compound & system & functional & remark & result \\
\hline
Ga1 N1 & Sn substitutional on Ga paired with a Mn substitutional on Ga, spin-2 center in the +1 charge state, symmetry close to C1 & HSE06 & - & net spin on all the Ga atoms 0.09 electrons; net spin on all the Mn atoms 3.82 electrons; net spin on all the N atoms 0.08 electrons; net spin on all the Sn atoms 0.01 electrons \\
the reaction PtCl2(CO)2* + H* → PtCl(CO)2* + HCl* on Si-terminated PtSi(011) (axes b < a < c) precovered with 2.5 H per nm² & 1.58 nm² cell & rev-vdW-DF2 & this method missed its lab check on clean surfaces' barriers; a pose with a barely broken bond is lower; an adsorbed state may be short-lived; it may split as it lands; the barrier may be too high, as the path starts above the reactants' lowest state & activation barrier from the separately adsorbed reactants 1.01 eV \\